Computed values

According to HSE06, Ga-site Be neighboring Ga-site Ca (BeGa–CaGa) in beta-Ga2O3 (charge -1, spin 1/2, on the Ga site with 4 O at a mean 1.84 Å and the Ga site with 6 O at a mean 2.00 Å, about C1 symmetry, nucleus: Be with 4 O at 1.63 to 1.73 Å, part of the defect, 1.73 Å from the atom with the most spin) has a ⁹Be Fermi contact parameter of 3.71 MHz, a dipolar hyperfine coupling constant T of ⁹Be (A∥ = a_iso + 2T) of -1.38 MHz, a C_Q(⁹Be) of 0.71 MHz, an EFG asymmetry (V_xx − V_yy)/V_zz of 0.12, a site spin magnetisation (Voronoi-cell integration) of -0.007 electrons and a N_s↑ − N_s↓ in the atom's PAW sphere of -0.003 electrons.

According to PBEsol on HSE06 geometries, Be on Al's site next to Ge on Al's site in wurtzite AlN (P63mc) (charge +1, spin 1/2, about C1 symmetry, nucleus: Be with 3 N at 1.70 to 1.77 Å, part of the defect, 2.56 Å from the atom with the most spin) has a ⁹Be Fermi contact parameter of -0.52 MHz, a dipolar hyperfine coupling constant T of ⁹Be (A∥ = a_iso + 2T) of -0.43 MHz, a C_Q(⁹Be) of 1.84 MHz and a site spin magnetisation (Voronoi-cell integration) of 0.008 electrons.

At the DD-PBE0 on HSE06 geometries level, Be on C's site next to Mg on C's site in C (Fd-3m) (charge +1, spin 1/2, about Cs symmetry, nucleus: Be with 6 C at 1.64 to 1.88 Å and 1 Mg at 1.91 Å, part of the defect, 3.51 Å from the atom with the most spin) shows a ⁹Be Fermi contact parameter of 0.23 MHz, a dipolar hyperfine coupling constant T of ⁹Be (A∥ = a_iso + 2T) of 0.28 MHz, a C_Q(⁹Be) of 1.67 MHz and a site spin magnetisation (Voronoi-cell integration) of 0.001 electrons.

At the HSE06 level, Hf-site Be (BeHf) in monoclinic HfO2 (charge -1, spin 1/2, about C1 symmetry, nucleus: Be with 3 O at 1.53 to 1.57 Å and 1 Hf at 2.59 Å, part of the defect, 3.21 Å from the atom with the most spin) (remark: this charge is never the stable one) shows a ⁹Be Fermi contact parameter of 0.14 MHz, a dipolar hyperfine coupling constant T of ⁹Be (A∥ = a_iso + 2T) of -0.27 MHz, a C_Q(⁹Be) of 2.04 MHz, an EFG asymmetry (V_xx − V_yy)/V_zz of 0.25 and a site spin magnetisation (Voronoi-cell integration) of 0.000 electrons.

According to HSE06, Si-site Be neighboring Si-site Be (BeSi–BeSi) in 4H-SiC (P63mc) (4H polytype, charge -1, spin 1/2, on the hexagonal site of Si and the hexagonal site of Si, about C1 symmetry, nucleus: Be with 3 C at 1.80 to 1.81 Å, part of the defect, 3.86 Å from the atom with the most spin) has a ⁹Be Fermi contact parameter of 0.16 MHz, a dipolar hyperfine coupling constant T of ⁹Be (A∥ = a_iso + 2T) of -0.18 MHz, a C_Q(⁹Be) of 2.12 MHz, an EFG asymmetry (V_xx − V_yy)/V_zz of 0.06 and a site spin magnetisation (Voronoi-cell integration) of -0.002 electrons.